First-principles data

orthorhombic Ge₂Mo by r2SCAN meta-GGA → formation energy -0.14 eV atom⁻¹
monoclinic zinc tin vanadium oxide (ZnSnV₂O₈) (space group C2/m, #12) by r2SCAN meta-GGA → formation energy -2.21 eV atom⁻¹
monoclinic calcium bismuth iodide (Ca₂BiI) (space group C2/c, #15), H at an interstitial site by the study of a defect (r²SCAN+rVV10, against HSE06's band edges) → E_f(H_i⁺, E_F = E_VBM) 0.85 eV, mid-gap defect formation energy in the most favourable chemical-potential limit 1.23 eV
rhombohedral C₆Ca₂Mg₃O₁₈Rb₂ (space group R3̄, #148) by HSE06+D3 → formation energy -2.17 eV atom⁻¹
β-Si₂U (space group P6/mmm, #191), (101̄0) facet by DFT (PBE) → γ_surf 1.28 J m⁻²
tetragonal lithium zinc oxide (Li₂ZnO₂) (space group P4₂/nmc, #137) by r2SCAN meta-GGA → formation energy -1.82 eV atom⁻¹
tetragonal intermetallic AcAl₄ (space group I4/mmm, #139) by r2SCAN meta-GGA → calculated band gap 0.00 eV
HfO2: the (−111) surface of monoclinic HfO2 with 1 C, 2 F and 3 H added, structure 5a018b by PBEsol → relative energy (starting structure = 0) -6.09 eV